Computed values

When an In atom (bonded to 6 O; 2.92 Å from the defect) at interstitial H (charge +1; as a hydroxyl; nearest metals In at 2.7 Å, In at 2.7 Å, In at 2.8 Å, In at 2.9 Å and In at 3.0 Å) in amorphous In-Ga oxide (In:Ga = 3:1) is calculated with HSE06 on r2SCAN geometries (remark: such values missed their lab check, which had only other elements; a learned potential made the glass; includes a lasting rearrangement of the glass), the indium-115 quadrupolar coupling C_Q is 256 MHz.

When an In atom (with a share of the trapped electrons; neighbours O at 2.15, 2.20, 2.22 and 2.28 Å; nearest metal Zn at 2.74 Å; 2.74 Å from the defect) at an O vacancy holding one H (charge -1; as H on metal; the missing O was bonded to 1 In and 3 Zn; nearest metals Zn at 1.8 Å, Zn at 2.0 Å, Zn at 2.2 Å, In at 2.7 Å and Zn at 3.0 Å) in amorphous ternary oxide containing indium and zinc in a mole ratio of 1 to 5 is calculated with r²SCAN (remark: such values missed their lab check, which had only other elements; a learned potential made the glass; it may ionize in a larger cell; metals trap two of the electrons, and in HSE06 such forms are almost never as stable as charge +1; includes a lasting rearrangement of the glass), the indium-115 quadrupolar coupling C_Q is 123 MHz and the EFG tensor asymmetry is 0.64.

When an In atom (with a share of the trapped electrons; neighbours O at 2.17, 2.23, 2.23 and 2.28 Å; nearest metal In at 3.07 Å; 5.59 Å from the defect) at interstitial H (charge -1; as a hydroxyl; nearest metals In at 2.6 Å, In at 2.6 Å, Ga at 2.8 Å, Ga at 2.9 Å and In at 2.9 Å) in amorphous ternary oxide containing indium and gallium in a mole ratio of 2 to 1 is calculated with r²SCAN (remark: such values missed their lab check, which had only other elements; a learned potential made the glass; it may ionize in a larger cell; metals trap two of the electrons, and in HSE06 such forms are almost never as stable as charge +1; includes a lasting rearrangement of the glass), the indium-115 quadrupolar coupling C_Q is 59 MHz and the EFG tensor asymmetry is 0.28.

We ran LAK on r2SCAN geometries on an In atom (neighbours O at 2.17, 2.20, 2.21, 2.29 and 2.31 Å; H at 1.81 Å; nearest metal In at 3.36 Å; 1.81 Å from the defect) at interstitial H (charge -1; as H on metal; nearest metals In at 1.8 Å, In at 2.6 Å, In at 2.9 Å, In at 3.0 Å and In at 3.1 Å) in a-InGaZnO (In:Ga:Zn = 10:1:1) (remark: such values missed their lab check, which had only other elements; a learned potential made the glass; the structure isn't a minimum in HSE06; usually not the lowest form at this charge) and found that its indium-115 quadrupolar coupling C_Q is -273 MHz and its EFG tensor asymmetry is 0.53.